GaBNP (space group No. 187), +0.5% biaxial strain in the (0001) plane by HSE06@PBE -> computed band gap 1.36 eV
ZrSiC2 (space group No. 186), at 6 GPa by PBE -> lattice constant a 3.270 Å, lattice constant c 11.20 Å, density 4.593 g/cm³, mean distance to the nearest neighbour 1.961 Å, mean distance from the Zr site to its 4 nearest neighbours 2.136 Å